[SOGGA] Sr3CaZn2 (P4mm), (110) surface, 5.4 Å film (remark: doubtful: it includes the strain energy of another functional's geometry): specific surface energy = 0.53 J m⁻²
[MS0] Ba5Ga2Al3Sn (P-6m2), Tl substituting for Ga, 1 in 6: mean density of states in a window of roughly ±0.4 eV centred on EF = 0.427 states/eV per atom
[HISS] Nb4W3Mo4 (C2/m), (110) surface, 8.9 Å film: mean density of states in a window of roughly ±0.2 eV centred on EF = 0.542 states/eV per atom
[HSE] BaTa2Se5S (Cm): calculated E_gap = 1.48 eV
[GGA-PBEsol] TiTaSi (P31m), neutral antisite Ti on the Ta sublattice (TiTa), 27-site supercell: mean density of states in a window of roughly ±0.4 eV centred on EF = 0.758 states/eV per atom
[r²SCAN] CsKCuBrCl6 (I-4m2): crystal density = 2.953 g cm⁻³, mean nearest-neighbour distance = 2.563 angstrom, lattice parameter a = 7.511 angstrom, lattice constant c = 10.53 angstrom, average bond length from Cs to its 12 closest atoms = 3.767 angstrom, average bond length from K to its 12 closest atoms = 3.767 angstrom
[GGA-PBEsol] In4Se3S, neutral missing In atom (VIn) (site 3 of 8) in a sheet, 32-site supercell (remark: doubtful: the cells may differ in a second way, such as a distortion that only some of them made, so their differences needn't come from the stated change): M_tot per cell = 0.333 Bohr magnetons, maximum site-projected spin moment = 0.027 Bohr magnetons
[GGA-PBEsol] IrCo5Ni (I4mm), (1 0 0) facet, 3.8-Å-thick slab: work function Φ = 4.60 eV
[optB88-vdW] VPd2NiGe2 (P-4m2) (remark: doubtful: it includes the strain energy of another functional's geometry): E_f = -0.16 eV atom⁻¹
[sX-LDA] RbMgCrBr6, (11-20) film, about 10 Å thick, with I for the outermost Br: magnetization M = 0.33 Bohr magnetons per atom
[HISS] Y4CoAg (C2/c), (1 0 0) facet, 8.1-Å-thick slab (remark: doubtful: the cells may differ in a second way, such as a distortion that only some of them made, so their differences needn't come from the stated change): work function Φ = 3.19 eV
[HSEsol] Ru2IrCo (P-6m2), (11-20) surface, 5.3 Å film: mean density of states in a window of roughly ±0.2 eV centred on EF = 0.508 states/eV per atom, spin polarisation in the vicinity of the Fermi level = -5.23 %, maximum site-projected spin moment = 2.264 Bohr magnetons
[HSEsol] Hf2RuSi2 (C2/m), neutral missing Hf atom (VHf) (16-fold site), 30-site supercell: mean density of states in a window of roughly ±0.4 eV centred on EF = 0.376 states/eV per atom
[optB88-vdW] Zr3AlC (Cmcm): mean density of states in a window of roughly ±0.4 eV centred on EF = 0.726 states/eV per atom
[PET-OMAD-S (machine-learned potential)] PtAgCuAl3 (Pmm2), neutral antisite Al on the Cu sublattice (AlCu), 24-atom cell, chemical potentials of the pure elements: formation energy = 0.35 eV
[WC] NbAu4 (I4/m), (110) surface, 13.5 Å film (remark: doubtful: it includes the strain energy of another functional's geometry): specific surface energy = 1.54 J m⁻²
[HSE] ZnSiO3 (Ibam), Sn at the Si position (SnSi), 1 of 8 replaced: lattice parameter a = 9.483 angstrom, cell length b = 11.01 angstrom, lattice constant c = 5.486 angstrom, average of the 4 shortest interatomic distances from the doping site = 1.916 angstrom, relative change in volume per atom = 2.137 %
[LDA] Ga7P6As (Cm), S substituting for P (site 4 of 6), 1 in 12 (remark: doubtful: it includes the strain energy of another functional's geometry): substitution energy E_sub = 0.29 eV
[r²SCAN] MgPd2Ag6 (C2/m): mean density of states in a window of roughly ±0.2 eV centred on EF = 0.267 states/eV per atom
[optB88-vdW] CdZnSeTe (Cc), (0 1 0) facet, 17.2-Å-thick slab: CBM depth below vacuum = 4.30 eV
[r²SCAN] Ru5Pt4 (I4/mmm), (0 0 1) facet, 7.6-Å-thick slab: calculated E_gap = 0.00 eV
[rev-vdW-DF2] Ti4WIn3 (P4/mmm), neutral In-on-W antisite, 32-atom cell, from the pure elements (remark: doubtful: it includes the strain energy of another functional's geometry): formation energy = 0.43 eV
[HISS] CaCu2In (Pmma), (0 0 1) facet, 14.3-Å-thick slab: calculated E_gap = 0.00 eV
[vdW-DF2] Ga4AlAs4Sb (R3m), Zn at the Al position (ZnAl), 1 of 4 replaced (remark: doubtful: it includes the strain energy of another functional's geometry): substitution energy E_sub = 0.98 eV